Simulation summary

Compound	Case	Functional	Remark	Adsorption energy (negative if bound) [eV]	Adsorption energy (against half a free Cl2 molecule) [eV]
atomic Cl adsorbed on α-cristobalite SiO2(101) with 2.4 OSiMe3 and 2.4 OH per nm²	adsorbate density 0.61 nm^-2	ωB97M-V//r²SCAN+rVV10	not checked against measurements; one of several forms of this termination; at best metastable, as a reacted form is lower in r2SCAN+rVV10	-0.15	1.10